## zinc-blende GaAs, pair made of an oxygen atom occupying an arsenic lattice site and a gallium-site vacancy, q = 0, C3v
PBEsol at r²SCAN's lattice results
remark: another spin is lower in r2SCAN
average O–Ga bond length (3 bonds of the defect O, 64-site supercell, single k-point): 2.001 Å